{"compound": "GeO2", "space_group": "Pna21", "system": "(100) surface, 5.2 Å film", "measured": "bulk GeO2 (rutile, P42/mnm): band gap 4.68 eV", "method": "HSE06 hybrid DFT", "computed band gap [eV]": 5.53}
{"compound": "Mg-Co-Al compound MgCo3Al2", "space_group": "P4/mmm", "system": "(110)-oriented surface, slab thickness = 4.0 Å", "method": "HSE06 hybrid DFT", "computed band gap [eV]": 0.00}
{"compound": "Ni3AsS", "space_group": "Pmc21", "system": "(010) surface, 12.9 Å film", "method": "MS-PBEl", "computed band gap [eV]": 0.00}
{"compound": "Pt-Ag compound Pt2Ag", "system": "film with its surfaces parallel to the (11-20) planes, parent-cubic {110} orientation, thickness of about 12 Å, with replacement of the outermost silver by gold", "method": "rev-vdW-DF2", "computed band gap [eV]": 0.00}
{"compound": "KCs2HSe2O8", "space_group": "C2/m", "method": "AM05", "computed band gap [eV]": 4.24}
{"compound": "Mg-Sc-Ga compound MgScGa", "space_group": "P63/mmc", "method": "HSE12s", "computed band gap [eV]": 0.00}
{"compound": "Ti2IrSi2 (titanium iridium silicide)", "space_group": "C2/m", "method": "HSE06 hybrid DFT", "computed band gap [eV]": 0.00}
{"compound": "CuAsO4", "space_group": "I41md", "system": "(110)-oriented surface, slab thickness = 9.0 Å", "method": "TM", "computed band gap [eV]": 0.18}
{"compound": "CrSeBr", "space_group": "P3m1", "method": "rVV10+SOC", "computed band gap [eV]": 0.91}
{"compound": "CaMgAu2", "space_group": "P4/mmm", "system": "(110) surface, 12.1 Å film", "method": "r2SCAN meta-GGA", "computed band gap [eV]": 0.00}
{"compound": "Mn-Fe-Ni compound Mn2Fe3Ni3", "space_group": "P4mm", "method": "HSE03", "computed band gap [eV]": 0.00}
{"compound": "ordered Li2SiTe0.5Se2S0.5", "space_group": "Cm", "method": "WC", "computed band gap [eV]": 1.97}
{"compound": "W-Ir-Pt compound W2IrPt", "space_group": "P4/mmm", "system": "(110)-oriented surface, slab thickness = 5.8 Å", "method": "HSE12s", "computed band gap [eV]": 0.00}
{"compound": "ordered Pt2Al1.5In1.5", "space_group": "Cm", "method": "HSE06 hybrid DFT", "computed band gap [eV]": 0.00}
{"compound": "Y2CoSi2", "space_group": "C2/m", "system": "(010) surface, 4.1 Å film", "method": "HSE06 hybrid DFT", "computed band gap [eV]": 0.00}
{"compound": "Mg4TaNbO9", "space_group": "P3c1", "method": "HSE06 hybrid DFT", "computed band gap [eV]": 5.60}
{"compound": "BaSe2S", "space_group": "P-421m", "system": "(100)-oriented surface, slab thickness = 10.6 Å", "method": "PBEsol+D3(BJ)", "computed band gap [eV]": 0.99}
{"compound": "BaCdCu4O6 (barium cadmium copper oxide)", "space_group": "C2/m", "method": "HSE03", "computed band gap [eV]": 0.00}
{"compound": "Ta-Mo compound Ta4Mo", "space_group": "R-3m", "method": "TM", "computed band gap [eV]": 0.00}
{"compound": "BSi2P", "space_group": "I-42d", "method": "M06-SX", "computed band gap [eV]": 0.83}
{"compound": "PtAg2", "space_group": "P2/m", "system": "(100) surface, 13.9 Å film", "method": "HSE06 hybrid DFT", "computed band gap [eV]": 0.00}
{"compound": "PdIr2Si2 (palladium iridium silicide)", "space_group": "C2/m", "method": "GGA-PBEsol", "computed band gap [eV]": 0.00}
{"compound": "VRhAs (vanadium rhodium arsenide)", "space_group": "Pnma", "system": "(100)-oriented surface, slab thickness = 6.0 Å", "method": "r2SCAN meta-GGA", "remark": "doubtful", "computed band gap [eV]": 0.00}
{"compound": "Sr2Ni3", "space_group": "Immm", "method": "r2SCAN meta-GGA", "computed band gap [eV]": 0.00}